Computed values

Within DFT (PBEsol), Ni diffusion along the Σ5 (210)[001] symmetric tilt grain boundary in fcc Ag (remark: the same calculation in r2SCAN missed its lab check; may depend on the cell's width) is found to have an energy of the Ni interstitial or interstitialcy above the most stable state of Ni there of 0.19 eV.